Calculated properties

atomic Cu adsorbed on Al-terminated θ-CuAl2(001) precovered with 15.7 Al per nm², in-plane cell area 1.46 nm²
functional: rev-vdW-DF2
remark: the surface itself rearranges; an adsorbed state may be short-lived
smallest bond length between Cu of the adsorbate and Al of the surface: 2.51 Å